| crystal | symmetry | case | theory | theoretical bandgap [eV] |
|---|---|---|---|---|
| Ga2 Se1 Si1 | Aem2 | - | DFT-HSE06 | 0.94 |
| intermetallic FeCoPt | P63/mmc | at 1.5 GPa | mBEEF | 0.00 |